DFT results

r2SCAN predicts that SrLa3Al2 (Pmc21) has an interband ε2 (3 eV) of 9.3 and an interband ε2 (5 eV) of 4.7.

r2SCAN predicts that Zr<sub>4</sub>SbN<sub>2</sub>S (P-6m2, No. 187) has an interband ε2 (0.5 eV) of 50, an interband ε2 (0.75 eV) of 46, an interband ε2 (1 eV) of 32, an interband ε2 (1.25 eV) of 31, an interband ε2 (1.5 eV) of 30 and an interband ε2 (2 eV) of 21.